Simulation summary

the decomposition of adsorbed SiI2N(CH3)2 to adsorbed SiIN(CH3)2 and adsorbed I on silicon-terminated HfSi(210) (indexed with b < c < a) was studied in rev-vdW-DF2 (remark: this method missed its lab check; no saddle, as the path falls straight to the products), where its energy of the proposed path's top above the adsorbed reactant equals 0.11 eV. the reaction AlH3(N(CH3)3)* → AlH3* + N(CH3)3* on Al-terminated RuAl(100) precovered with 3.1 (Cp) per nm² (lateral cell area: 1.61 nm²) was studied in rev-vdW-DF2 (remark: this method missed its lab check on clean surfaces' barriers; no saddle, and the path may rise further), where its energy of the proposed path's top above the adsorbed reactant equals 0.82 eV and its energy of the proposed path's top relative to the gas-phase reactant equals -0.39 eV. the reaction AlH3(N(CH3)3)* → AlH3* + N(CH3)3* on Al/Rh-terminated RhAl(110) precovered with 3.0 PF3 per nm² (lateral cell area: 1.01 nm²) was studied in RPBE//rev-vdW-DF2 (remark: no saddle, and the path may rise further), where its energy of the proposed path's top above the adsorbed reactant equals 0.70 eV and its energy of the proposed path's top relative to the gas-phase reactant equals -1.02 eV. Ru(CH2CHCHCH2)(CO)3* → Ru(CO)3* + CH2CHCHCH2* on NH-precovered Ru(0001) (7.5 NH/nm²) (lateral cell area: 1.59 nm²) was studied in rev-vdW-DF2 (remark: this method missed its lab check on clean surfaces' barriers; a ligand is bound by another atom than usual; the layer has a lower arrangement that the search missed; no saddle, and the path may rise further), where its energy of the proposed path's top above the adsorbed reactant equals 1.14 eV. the reaction SiH3SiH2SiH2* → SiH2SiH2* + SiH3* on Co/Si-terminated CoSi2(110) was studied in RPBE//rev-vdW-DF2 (remark: a bond is so stretched that an adsorbate may be little more than its pieces; the barrier may be far too high, as the path may not begin at the reactant's lowest pose; no saddle, as the path falls straight to the products), where its energy of the proposed path's top above the adsorbed reactant equals 0.47 eV. the reaction Al(Me-amd)Cl2* → Al(Me-amd)Cl* + Cl* on Al/Cu-terminated θ-CuAl2(101) (Me-amd: N,N'-dimethylacetamidinate) was studied in optB88-vdW//rev-vdW-DF2 (remark: the same calculation in rev-vdW-DF2 missed its lab check; an earlier saddle may be higher; no saddle was found on the path; the top lies below the separated reactants or products), where its energy of the proposed path's top above the adsorbed reactant equals 0.09 eV and its energy of the proposed path's top relative to the gas-phase reactant equals -1.52 eV. the reaction Mo(N(CH3)2)4* → Mo(N(CH3)2)3* + N(CH3)2* on Si-terminated tetragonal MoSi2(112) was studied in r2SCAN+rVV10//rev-vdW-DF2 (remark: the same calculation in rev-vdW-DF2 missed its lab check; the barrier may be far too high, as the path may not begin at the reactant's lowest pose; no saddle, as the path falls straight to the products; further bonds break past the saddle), where its energy of the proposed path's top above the adsorbed reactant equals 0.28 eV and its energy of the proposed path's top relative to the gas-phase reactant equals -3.14 eV. Within rev-vdW-DF2, the reaction Mo(CH2CHCH2)Cp(CO)2* → Mo(cyclo[CCHCHCHCH])(CH2CHCH2)(CO)2* + H* on Mo(321) precovered with 10.8 NH per nm² (lateral cell area: 1.67 nm²) (remark: this method missed its lab check on clean surfaces' barriers; an adsorbed state may be short-lived; it may split as it lands; the barrier may be far too high, as the top wasn't joined to the reactant; no saddle, as the path falls straight to the products) is found to have an energy of the proposed path's top above the adsorbed reactant of 0.69 eV. the CH3CH(CH2)CH3 ligand dissociation Al(CH3CH(CH2)CH3)3* → Al(CH3CH(CH2)CH3)2* + CH3CH(CH2)CH3* on the Al/Ni-terminated (110) surface of NiAl at a CO precoverage of 7.3 nm⁻² (lateral cell area: 1.64 nm²) was studied in rev-vdW-DF2 (remark: this method missed its lab check on clean surfaces' barriers; it may split as it lands; the barrier may be far too high, as the top wasn't joined to the reactant; no saddle, as the path falls straight to the products), where its energy of the proposed path's top above the adsorbed reactant equals 0.70 eV. Within optB88-vdW//rev-vdW-DF2, the reaction RuCl2(CO)3* → RuCl(CO)3* + Cl* on Ru/Si-terminated CsCl-type RuSi(110) with 16.5 Ru per nm² preadsorbed (lateral cell area: 0.97 nm²) (remark: the same calculation in rev-vdW-DF2 missed its lab check on clean surfaces' barriers; the program warned about an electronic state; an adsorbed state may be short-lived; it may split as it lands; no saddle, as the path falls straight to the products; further bonds break past the saddle) is found to have an energy of the proposed path's top above the adsorbed reactant of 0.02 eV. Within optB88-vdW//rev-vdW-DF2, the Hf(NH)I3* fragmentation step giving HfI3* + NH* on a HfN(100) slab with an Hf/N mixed termination (remark: the same calculation in rev-vdW-DF2 missed its lab check; no saddle was found on the path) is found to have an energy of the proposed path's top above the adsorbed reactant of 2.44 eV.